DFT results

With PW6B95-D3(BJ)//ωB97X-D3(BJ), we obtain for the complex between the products WCl3F2 and HCl of the gas-phase WCl4F + HF protolysis (multiplicity: doublet) (remark: not checked against measurements; strong spin-orbit coupling is left out) a H − H(separated reactants) at 298 K of -46.0 kJ mol⁻¹.
With r²SCAN+rVV10, we obtain for the band of the Si-O stretch of OH bonded to Hf and Si (one mode per cell) at the reacting site before the step O-HfCl3* + glycol → O-HfCl2(OCH2CH2OH)* + HCl (earlier: HfCl4 binds at O-H and loses Cl as HCl) on hydroxylated (101) face of α-cristobalite SiO2 with 4.9 OH nm⁻² present as single silanols (supercell cross-section 1.6 nm²) (remark: not checked against measurements; less sure, as it couples to atoms that were held) an infrared intensity I_⊥ (per cell, field perpendicular to the surface plane) of 27 km/mol.
With HSE06 on r²SCAN geometries, we obtain for an O atom (bonded to 1 In and 3 Zn; 3.65 Å from the defect) at interstitial H (charge -1; as a hydroxyl; nearest metals Zn at 2.5 Å, In at 2.6 Å, Zn at 2.9 Å, In at 2.9 Å and Zn at 3.4 Å) in amorphous In-Ga-Zn oxide (In:Ga:Zn = 1:1:4) (remark: such values missed their lab check; a learned potential made the glass; metals trap two of the electrons, and in HSE06 such forms are almost never as stable as charge +1; includes a lasting rearrangement of the glass) a nuclear quadrupole coupling constant C_Q of ¹⁷O of 1.47 MHz.
Calculations on the exchange reaction Ni(CH2CHCH2)2(g) + SiCl(CH3)3(g) → Ni(CH2CHCH2)Cl(g) + Si(CH2CHCH2)(CH3)3(g) with transition-state theory with Eckart tunneling on PBE0-D3(BJ)//ωB97X-D3(BJ) (remark: not checked against measurements) yield a decadic logarithm of the reaction rate constant in cm³ per molecule per second at 100 °C in the high-pressure limit of -31.1, a decadic logarithm of the reaction rate constant in cm³ per molecule per second at 200 °C in the high-pressure limit of -27.7, a decadic logarithm of the reaction rate constant in cm³ per molecule per second at 300 °C in the high-pressure limit of -25.5 and a decadic logarithm of the reaction rate constant in cm³ per molecule per second at 400 °C in the high-pressure limit of -23.9.